DFT results

PdTeI (P42/mmc) was studied in r²SCAN, where its maximum phonon energy equals 26 meV.
orthorhombic CuS was studied in r²SCAN, where its maximum phonon energy equals 56 meV.
Within PBEsol+SOC, tetragonal MgAgAu2 (#139) is found to have a maximum phonon energy of 29 meV.
CrB-type SrGe was studied in r²SCAN, where its maximum phonon energy equals 25 meV.
Within PBEsol+SOC, TaRh3Al2 (P4/mmm) is found to have a maximum phonon energy of 50 meV.
Within r²SCAN, hexagonal ErZnGa (#186) is found to have a maximum phonon energy of 28 meV.
Within r²SCAN, trigonal Ni2Ga2Al (#164) is found to have a maximum phonon energy of 46 meV.
G-phase Zr6Ni16Ge7 was studied in r²SCAN, where its maximum phonon energy equals 39 meV.
Within r²SCAN, tetragonal ZrCo2Si2 (#139) is found to have a maximum phonon energy of 63 meV.
Within r²SCAN, Ho2NiGe6 (Amm2) is found to have a maximum phonon energy of 39 meV.
A15 Mo3Al (Pm-3n) was studied in r²SCAN, where its maximum phonon energy equals 44 meV.
Within r²SCAN, tetragonal ZrPd2Pt5 (#139) is found to have a maximum phonon energy of 26 meV.
Free holes in tetragonal AgCd2InS4 (#121) was studied in PBEsol on HSE06 bands+SOC, where its maximum phonon energy equals 41 meV.
orthorhombic HoRhGe2 (#71) was studied in r²SCAN, where its maximum phonon energy equals 34 meV.
tetragonal Ti2NbSi2 (#127) was studied in r²SCAN, where its maximum phonon energy equals 58 meV.
Heusler ScCu2Al was studied in r²SCAN, where its maximum phonon energy equals 38 meV.
Within r²SCAN, tetragonal BaMg2Au2 (#139) is found to have a maximum phonon energy of 33 meV.
Within r²SCAN, monoclinic Ni3Sn4 (#12) is found to have a maximum phonon energy of 30 meV.
Within r²SCAN, hexagonal CaGa2 (#194) is found to have a maximum phonon energy of 31 meV.
Within PBEsol+SOC, cubic La3PbC (#221) is found to have a maximum phonon energy of 48 meV.